Simulation summary

trigonal CrNiSe<sub>2</sub> (space group P-3m1, No. 164), +1.6% [1-100] uniaxial strain, lateral dimensions fixed by HSEsol → highest spin moment of any atom 3.224 Bohr magnetons
monoclinic Ni<sub>2</sub>GeSi (space group P2<sub>1</sub>/m, No. 11) by PBEsol → cell volume per atom 12.5 Å³/atom
orthorhombic TiVO<sub>4</sub> (space group Cmmm, No. 65) by PBE → density of states N(E) averaged over approximately E<sub>F</sub> ± 0.2 eV 0.488 states/eV per atom, spin polarization near the Fermi level 99.64 %, highest spin moment of any atom 0.953 Bohr magnetons
orthorhombic Sr<sub>2</sub>ZrTiO<sub>6</sub> (space group Amm2, No. 38) by PBEsol → calculated band gap E<sub>g</sub> 2.76 eV